beta-silicon nitride, interstitial C, total magnetization (μB): 1 for q = +1, 2 for q = 0, metastable minimum for q = +1 by r²SCAN (remark: a lower electronic state was found; one vibration describes it poorly; such values missed their lab check) → effective phonon energy (charge +1, along the +1/0 configuration coordinate) 96 meV, Huang Rhys factor (charge 0, from the geometry of charge +1) 35, effective phonon energy (charge 0, along the +1/0 configuration coordinate) 74 meV
hexagonal gallium nitride, Zn atom occupying a Ga lattice site, total magnetization (μB): 1 for q = 0, 0 for q = -1 by HISS (remark: such values missed their lab check) → effective phonon energy (charge 0, along the 0/-1 configuration coordinate) 26 meV, relaxation energy (charge -1, from the geometry of charge 0) 0.95 eV, Huang Rhys factor (charge -1, from the geometry of charge 0) 23, effective phonon energy (charge -1, along the 0/-1 configuration coordinate) 38 meV, emission width at 0 K (electron capture at charge 0) 0.47 eV
IGZO (InGaZnO4) (space group No. 10), interstitial H neighboring a Zn antisite on the Ga site, no cation disorder, net spin moment per supercell 1 μB in charge state +1 and 0 μB in charge state 0 by HISS (remark: such values missed their lab check) → effective phonon energy (charge +1, along the +1/0 configuration coordinate) 26 meV, relaxation energy (charge 0, from the geometry of charge +1) 1.37 eV, Huang Rhys factor (charge 0, from the geometry of charge +1) 41, effective phonon energy (charge 0, along the +1/0 configuration coordinate) 30 meV, emission width at 0 K (electron capture at charge +1) 0.52 eV
monoclinic hafnium oxide, Sc atom occupying a Hf lattice site, total magnetization (μB): 2 for q = +1, 1 for q = 0 by DD-r²SCAN (remark: the same atoms are lower as another defect; such values missed their lab check) → effective phonon energy (charge +1, along the +1/0 configuration coordinate) 29 meV, relaxation energy (charge 0, from the geometry of charge +1) 1.31 eV, Huang Rhys factor (charge 0, from the geometry of charge +1) 36, effective phonon energy (charge 0, along the +1/0 configuration coordinate) 31 meV
wurtzite zinc oxide (space group No. 186), K atom occupying a Zn lattice site, total magnetization (μB): 1 for q = 0, 0 for q = -1 by HSE (remark: such values missed their lab check) → effective phonon energy (charge 0, along the 0/-1 configuration coordinate) 20 meV, relaxation energy (charge -1, from the geometry of charge 0) 0.90 eV, Huang Rhys factor (charge -1, from the geometry of charge 0) 28, effective phonon energy (charge -1, along the 0/-1 configuration coordinate) 27 meV, emission width at 0 K (electron capture at charge 0) 0.44 eV
quartz (silica) (space group No. 154), O vacancy neighboring a P atom occupying a Si lattice site, total magnetization (μB): 0 for q = +3, 1 for q = +2, metastable minimum for q = +3 by HSE (remark: the pair isn't bound at some charges; an unsure charge correction; such values missed their lab check) → effective phonon energy (charge +3, along the +3/+2 configuration coordinate) 34 meV, relaxation energy (charge +2, from the geometry of charge +3) 3.33 eV, Huang Rhys factor (charge +2, from the geometry of charge +3) 66, effective phonon energy (charge +2, along the +3/+2 configuration coordinate) 47 meV
monoclinic ZrO2 (space group P21/c), Si on Zr's site, net spin 1 μB at charge +1 and 0 μB at charge 0, in a metastable form at charge +1 by r²SCAN (remark: such values missed their lab check) → effective phonon energy (charge +1, along the +1/0 configuration coordinate) 32 meV, relaxation energy (charge 0, from the geometry of charge +1) 1.28 eV, Huang Rhys factor (charge 0, from the geometry of charge +1) 29, effective phonon energy (charge 0, along the +1/0 configuration coordinate) 39 meV, emission width at 0 K (electron capture at charge +1) 0.63 eV
diamond cubic Si (space group Fd-3m), Ge on Si's site next to a vacancy of Si, net spin 1 μB at charge +1 and 0 μB at charge 0 by DD-r²SCAN (remark: the spin is unsure; a lower electronic state was found; such values missed their lab check) → effective phonon energy (charge +1, along the +1/0 configuration coordinate) 14 meV, relaxation energy (charge 0, from the geometry of charge +1) 0.47 eV, Huang Rhys factor (charge 0, from the geometry of charge +1) 36, effective phonon energy (charge 0, along the +1/0 configuration coordinate) 13 meV